First-principles data

We ran DFT-r2SCAN on Sr2NiSi [P63/mmc] and found that its bulk modulus is 26 GPa.
We ran DFT-r2SCAN on Li2BaEuSb2 [P-3m1] and found that its bulk modulus is 34 GPa.